First-principles data

Crystal; Space group; Method; Frequency of the most intense IR-active phonon [1/cm]; Maximum IR mode intensity [km/mol]; Total IR intensity [km/mol]; Wavenumber of the highest-lying longitudinal polar phonon [1/cm]
CuAlF6 (copper aluminum fluoride); R-3, no. 148; r²SCAN and HSE06; 583; 1253; 3196; 735
K2 Mo1 O6 Se1; P21/c, no. 14; DFT (r2SCAN); 809; 892; 4464; 933
Sr2LuNbO6 double perovskite; -; DFT (r2SCAN); 517; 1371; 12175; 712
ScTaCo2Sb2 (scandium tantalum cobalt antimonide); Pmn21, no. 31; DFT (r2SCAN); 256; 789; 3243; 310
BaAgF5 (barium silver fluoride); P-1, no. 2; DFT (r2SCAN); 566; 276; 1277; 617
Sr3NiTa2O9 (strontium nickel tantalum oxide); P-3m1, no. 164; r²SCAN+U and HSE06; 588; 2800; 15963; 878
Er2V2O7; Fd-3m; r²SCAN+U and HSE06; 362; 5896; 18824; 743
Sr2CaSe3 (strontium calcium selenide); Immm, no. 71; r²SCAN+rVV10 and r²SCAN; 163; 378; 1379; 236
MgGaO(BO3); Pnma; DFT (r2SCAN); 1147; 1248; 5168; 1499
YWN3 (yttrium tungsten nitride); C2/c, no. 15; DFT (r2SCAN); 782; 2548; 8463; 1048
arsenic pentaselenide; Fdd2, no. 43; r²SCAN+rVV10 and r²SCAN; 221; 142; 454; 301
Sr2ZnO3; Pnma; DFT (r2SCAN); 271; 698; 3384; 550